Computed values

formula	space group	case	functional	remark	result
Si (elemental silicon)	-	point defect Mg(Si), charge +1, spin 3/2, about Td symmetry, nucleus: Si with 4 Si at 2.35 to 2.36 Å, 5.93 Å from the atom with the most spin, mean of 12 alike	PBEsol on HSE06 geometries	a mean over unlike nuclei or directions; the isotropic part lacks core polarization	²⁹Si a_iso -3.69 MHz; axial component b of the ²⁹Si hyperfine tensor (A∥ = a + 2b) -1.41 MHz
dissociation of adsorbed SiHOC(CH3)(CHC(CH3)(O)) into acac* and SiH* on Ir(111)	-	acac: acetylacetonate	RPBE//rev-vdW-DF2	-	intrinsic activation energy of the surface step, from the adsorbed reactant 0.63 eV
monoclinic hafnium(IV) oxide	P21/c, No. 14	point defect Ag(Hf), net magnetization 1 μB (q = 0), 0 μB (q = -1)	DD-r2SCAN	one charge is never the lowest (negative U); the host also self-traps holes; from an extrapolated curve; such barriers missed their lab check, and real ones can be far lower	classical hole-capture energy barrier from the crossing of the configuration-coordinate curves, initial charge -1 0.02 eV
cubic Cu (copper)	Fm-3m, No. 225	Si_Cu–Cl_Cu defect pair, 108-atom host supercell	PBEsol on rescaled r2SCAN geometries	the same calculation in r2SCAN missed its lab check on indium's pairs in Cu and Ag	binding energy of the lowest-energy configuration found (positive = attractive) 0.057 eV
clean Si(001)-(2×1) surface	-	reaction SnH4(g) → SnH3* + H* (dissociative adsorption) at the two atoms of one dimer (bare Ge and bare Ge), 2.36 nm² surface cell	transition-state theory on rev-vdW-DF2//r2SCAN+rVV10	r2SCAN+rVV10 missed its lab check on barriers	log₁₀ of the rate of crossing the barrier from the gas, per free site, in s⁻¹, at p = 1 Torr and T = 400 °C 3.9; log₁₀ of the rate of crossing the barrier from the gas, per free site, in s⁻¹, at p = 1 Torr and T = 600 °C 3.6; log₁₀ of the rate of crossing the barrier from the gas, per free site, in s⁻¹, at p = 1 Torr and T = 800 °C 3.4; log₁₀ of the rate of crossing the barrier from the gas, per free site, in s⁻¹, at p = 1 Torr and T = 1000 °C 3.4; common logarithm of the rate constant in s⁻¹ for the adsorbed reactant to cross the barrier at 400 °C 10.5; common logarithm of the rate constant in s⁻¹ for the adsorbed reactant to cross the barrier at 600 °C 10.9
GaN (gallium mononitride)	-	(Fe(Ga)–Vac(Ga)) defect complex, charge -2, spin 3, about C1 symmetry, nucleus: N with 1 Fe at 1.84 Å and 2 Ga at 1.86 to 1.87 Å, 1.84 Å from the atom with the most spin	DD-PBE0 on HSE06 geometries	the sign means little, as η is near 1	¹⁴N quadrupole coupling constant e²qQ/h 1.17 MHz
reduced-density amorphous InGaZnO4 (ρ = 5.53 g cm⁻³)	-	Zn atom (bonded to 4 O; 3.29 Å from the defect) at an O vacancy holding two H (charge +2; as one H on metal and a hydroxyl; the missing O was bonded to 1 In, 1 Ga and 1 Zn; nearest metals Zn at 1.9 Å, In at 2.1 Å, Ga at 2.7 Å, Zn at 3.4 Å and Zn at 3.4 Å)	r2SCAN	not checked against measurements; a learned potential made the glass; without the cell's charged background, about 0.2 eV higher per unit of positive charge; with the core hole its sign may differ	initial-state Zn 1s core-level shift (CLS) from the mean Zn binding energy in the defect-free film 0.13 eV; initial-state Zn 1s core-level binding energy shift relative to the same atom in the defect-free structure 0.05 eV
near-interface Ge dangling bond with three Ge–Si back bonds in the SiO2/unstrained Si0.75Ge0.25(001) system	-	0.5 Å into the Si0.75Ge0.25 from interface 2, total charge 0, reaction: Ge• + H2 → Ge-H + H	r2SCAN + harmonic transition-state theory	one path at one site in one model; the released atom ends up bonded, not free; only H's modes are counted, with one too many at the saddle; no tunnelling; the same calculation in HSE06 missed its lab check	H/D KIE for the reverse step at 125 °C 2.1; H/D KIE for the reverse step at 400 °C 1.4
cubic Mo (molybdenum)	Im-3m, No. 229	Mo vacancy at the ⟨100⟩ edge dislocation, b = ⟨100⟩, line direction ⟨011⟩, slip plane (011), defect spacing of 8.9 Å along the line	PBEsol	the same calculation in r2SCAN missed its lab check in other metals	E_b to the dislocation, positive if attractive 2.52 eV
bare W(110)	-	reaction Ru(tmm)(CO)3 → C7H5O3Ru* + H* (by C-H scission; Ru(tmm)(CO)3 = tricarbonyl(trimethylenemethane)ruthenium) at a full inhibitor layer of aniline (bound by aniline → C6H6N* + ½ H2; 2.0 per nm²), 1.48 nm² cell, gas at 10 Pa	transition-state theory on rev-vdW-DF2//r2SCAN+rVV10	not checked against measurements; no path to this product was searched; with estimated vibrations	log10 of the reverse rate constant in s⁻¹ at 250 °C 3.4
3-hexyne adsorbed on Co(0001), with a full layer of H in fcc hollows	-	not dissociated, surface concentration 1.19E14 cm-2	r2SCAN+rVV10	not checked against measurements; at best metastable, as a reacted form is lower in r2SCAN+rVV10	adsorption energy E_ads (negative = exothermic) -0.64 eV
β-trisilicon tetranitride	-	(Si(N)–Vac(N)) defect complex, charge -3, spin 1/2, on the N site with 3 Si at a mean 1.74 Å and the N site with 3 Si at a mean 1.74 Å, about C1 symmetry, nucleus: Si with 4 N at 1.69 to 1.75 Å, 5.23 Å from the atom with the most spin	HSE06	-	integrated spin magnetization in the atom's Voronoi volume 0.012 electrons; s-orbital spin population in the atom's PAW sphere 0.005 electrons; spin-up minus spin-down p occupation in the atom's PAW sphere 0.006 electrons; d-orbital spin population in the atom's PAW sphere 0.001 electrons
surface reaction CH2C(CH2)NC(a) → CH2CCH2(a) + CN(a) over Ni-terminated Ni2Si(100) (δ phase, axes b < a < c)	-	-	RPBE//rev-vdW-DF2	not checked against measurements	reaction energy for separately adsorbed reactants and products 0.05 eV
α-elemental tantalum	-	point defect Co(Ta)	PBEsol	this method missed its lab check	one third of the trace of the isotropic elastic dipole tensor, Tr(P)/3 (positive if the defect expands the lattice) -9.9 eV
AsH3 adsorbed on a bare Cu2O(111) slab	-	not dissociated, surface concentration 0.81E14 cm-2	r2SCAN+rVV10	distant slab atoms move, so it may depend on the cell's size; the surface is metastable, as it has a lower form	Bader charge on the adsorbate (net, positive for electron loss) 0.22 e; adsorbate-induced shift of the vacuum level -0.76 eV
a-InGaZnO (In:Ga:Zn = 3:1:2)	-	In atom (with a share of the trapped electrons; neighbours O at 2.23, 2.34, 2.36 and 2.60 Å; nearest metal In at 3.09 Å; 1.5 Å from the defect) at an O vacancy holding one H (charge -1; as H on metal; the missing O was bonded to 3 In; nearest metals In at 1.5 Å, In at 2.2 Å, Ga at 2.5 Å, In at 2.7 Å and In at 3.5 Å)	LAK on r2SCAN geometries	such values missed their lab check, which had only other elements; a learned potential made the glass; it may ionize in a larger cell; metals trap two of the electrons, and in HSE06 such forms are almost never as stable as charge +1; includes a lasting rearrangement of the glass	quadrupole coupling constant C_Q of ¹¹⁵In -304 MHz; quadrupolar asymmetry parameter η_Q 0.56
threefold-coordinated C atom on a top-layer Si site (three C neighbors, one dangling bond) near the polar 4H-SiC/SiO2 interface in model 4	-	0.9 Å into the 4H-SiC from interface 1, the Si face, (0001), of 4H-SiC against SiO2, total charge 0, reaction: C• + H2O → C-OH + H	RPBE	one path at one site in one model; not checked against measurements	E_IS relative to neutral DB + H2O(g) 0.69 eV; transition-state energy relative to the isolated neutral dangling bond and gas-phase H2O 2.94 eV; final-state energy relative to the isolated neutral dangling bond and gas-phase H2O 2.33 eV
gaseous WH2Cl4	-	name: tetrachlorodihydridotungsten	ωB97X-D3(BJ)	-	widest angle at tungsten between W–Cl and W–H bonds 142 °; H-W-H bond angle 61 °
tetragonal Al4Ca	I4/mmm, No. 139	Ca_Al-V_Al pair	RPBE + transition-state theory with r2SCAN vibrations	the same calculation in r2SCAN missed its lab check on diffusion in compounds	log10 of the defect diffusion coefficient along the c axis in cm²/s at 300 °C -17.7
TiN(111), with a full layer of F in the places of the next N	-	reaction F* + BuSH → SBu* + HF (BuSH = butanethiol), 0.93 nm² cell, gas at 10 Pa	transition-state theory on optB88-vdW//r2SCAN+rVV10	r2SCAN+rVV10 missed its lab check on sticking probabilities	E_a(from adsorbed state, 250 °C) in the Arrhenius rate law 1.73 eV; log10 of the rate constant from the adsorbed state in s⁻¹ at 250 °C -5.6; log10 of the reverse rate constant in s⁻¹ at 250 °C -2.3; lg of the reactive collision probability at the surface at 250 °C -18.0
amorphous WO3 surface bearing 4.1 OH groups per square nanometer, a model of the native oxide on W metal	-	reaction [C2H3O2]* + Ru(tmm)(CO)3 → [C2H3O2]Ru(tmm)(CO)2* + CO (Ru(tmm)(CO)3 = tricarbonyl(trimethylenemethane)ruthenium) at a full inhibitor layer of acetic acid (bound by AcOH + OH* → C2H3O2* + H2O; 3.4 per nm²), less one molecule per cell,, 1.46 nm² supercell	r2SCAN+rVV10	an unconfirmed saddle; one patch of a glass that a learned potential made	transition-state Bader charge of the reacting O atom -1.19 e; transition-state Bader charge of the reacting Ru atom 0.89 e; transition-state Bader charge of the reacting C atom 1.16 e
Si dangling bond back-bonded to three Si atoms near the Al2O3/Si(001) interface	-	0.9 Å into the Si from interface 1, the upper (001) face of Si against Al2O3, total charge 0, reaction: Si• + HF → Si-F + H	r2SCAN+rVV10	one path at one site in one model; the start was held apart, and is no minimum; the released atom ends up bonded, not free; the path dips below its start; not checked against measurements	E_IS relative to neutral DB + HF(g) -0.55 eV
amorphous SiO2 surface at a coverage of 4.1 OH per nm²	-	surface O atom (bonded to Si, and to Si of the adsorbate; 0.4 Å below the adsorbate-free surface's top heavy atom) beside the adsorbed product of the step O-H* + SiHCl3 → O-SiHCl2* + HCl, adsorbate coverage of 0.69 per nm²	HSE06 ΔSCF on r2SCAN+rVV10 geometries	its lab check passed, but had no case like this; one small patch, and a learned potential made the glass; the surface is metastable, as it has a lower form; the product may have lower forms	O 1s XPS binding energy referred to the vacuum level of the surface before adsorption and calibrated to a single measured peak 538.49 eV; O 1s binding energy shift relative to the substrate peak 0.32 eV
the gas-phase ion-pair formation e⁻ + BMe2(NH2) → BMe2⁺ + NH2⁻ + e⁻	-	-	r2SCAN-D4//ωB97X-D3(BJ)	not checked against measurements	thermodynamic threshold energy at 0 K 11.07 eV